{"formula": "amorphous In2O3", "case": "O atom (bonded to 4 In; to 3 In without the defect; 3.02 Å from the defect) at interstitial H (charge -1; as a hydroxyl; nearest metals In at 2.6 Å, In at 2.7 Å, In at 2.8 Å, In at 2.8 Å and In at 2.9 Å)", "xc": "r2SCAN meta-GGA", "remark": "such values missed their lab check; a learned potential made the glass; metals trap two of the electrons, and in HSE06 such forms are almost never as stable as charge +1; includes a lasting rearrangement of the glass", "oxygen-17 quadrupolar coupling C_Q [MHz]": 1.25, "electric-field-gradient (EFG) asymmetry η": 0.75}
{"formula": "the sixth transition state in the aqueous cleavage of the Si-O bond of SiF3-OAl(OH)3⁻ (a cluster model of a silicate of Al) by water", "case": "3 further explicit waters, in pure water, associative path; at this point: Si-O breaks", "xc": "B3LYP-D4/C-PCM", "internuclear distance of the scissile Si–O bond to the leaving group [Å]": 2.602, "absolute value of the imaginary frequency [1/cm]": 81}
{"formula": "ordered AlSb0.5As0.5", "sg": "P-4m2, no. 115", "case": "I_As center, ordered alloy, under the most favorable growth conditions for the defect, Δμ_I = -1.06 eV and Δμ_As = -1.22 eV relative to the elemental phases", "xc": "r2SCAN+rVV10 with HSE06 band edges", "remark": "not converged with the cell's size; not checked against measurements", "formation energy at the VBM for charge state +2 [eV]": 0.14, "formation energy with the Fermi level at midgap [eV]": 1.47}
{"formula": "a (110) superlattice of perovskite CaTiO3 and CaHfO3", "case": "1 and 1 cation planes in turn, stress-free, space group P21/c, pseudocubic axes a ≤ b", "xc": "PBEsol on r2SCAN+rVV10 geometries", "remark": "not checked against measurements", "average titanium Born charge along a [e]": 5.92, "average Born effective charge of Ti along the b axis [e]": 5.75, "average c-axis Born charge of titanium [e]": 5.26, "average oxygen Born charge along a [e]": -2.83, "average Born effective charge of O along the b axis [e]": -2.80, "average c-axis Born charge of oxygen [e]": -2.61}